Calculated properties

crystal & symmetry & case & functional & result \\
\hline
HfVB$_4$ & No. 51 & m/n superlattice, m = 2, n = 2 & WC & electronic DOS in a window of about ±0.4 eV centered on the Fermi energy 0.369 states/eV per atom \\
VFeCoGa & No. 216 & +0.8% (001) biaxial strain & PBEsol+DMFT & largest local d moment surviving at long times in the paramagnet 0.583 Bohr magnetons; largest instantaneous d-shell moment m$_{inst}$ 1.801 Bohr magnetons; effective mass enhancement 1.837 \\
ZnTiO$_3$ & No. 36 & uniaxially strained by +3% along [010] & optB86b-vdW & cell volume per atom 10.8 Å³ per atom \\
Hf2TiN & P63/mmc & - & HSE06 hybrid DFT & lowest zone-center optical phonon frequency (negative if imaginary) 45.61 1/cm \\